compound; system; functional; remark; carbon-13 contact hyperfine coupling [MHz]; dipolar part of the ¹³C hyperfine interaction, (A∥ − A_iso)/2 [MHz]
4H-silicon carbide; P(C)-P(Si) associate, 4H polytype, charge +1, spin 1/2, on the hexagonal site of C and the quasi-cubic site of Si, about Cs symmetry, nucleus: C with 1 P at 1.79 Å and 3 Si at 1.90 to 1.93 Å, 1.79 Å from the atom with the most spin, mean of 2 alike; r2SCAN on HSE06 geometries; "this charge is never the stable one; in a test radical the isotropic part was over 25% off the all-electron value"; 30.8; 2.14